Formula & Space group & Case & Method & Result \\
\hline
ZnCdSr2O2Te2 & P3m1 & - & DFT-HSE06 & elastic constant C13 27.75 GPa; elastic constant C33 69.07 GPa; elastic constant C44 21.30 GPa; Poisson's ratio from the Hill-averaged bulk and shear moduli 0.289; polycrystalline P-wave velocity 3.830 km/s; polycrystalline shear wave velocity 2.087 km/s \\
Rb4O8ICl3 & Imm2 & - & DFT-r2SCAN & harmonic mean of the directional hole effective masses 1.757 m_e \\
Sr3Nb2TiO9 & P-3m1 & - & DFT-r2SCAN & V/N 12.8 A^3/atom \\
Be2KF5 & C2 & +1% uniaxial strain along [001] & HSE06+BSE & binding energy of the lowest zero-momentum exciton 2.111 eV; spectral position of the lowest-energy bright exciton 7.362 eV; 589 nm refractive index with excitonic contributions included 1.376 \\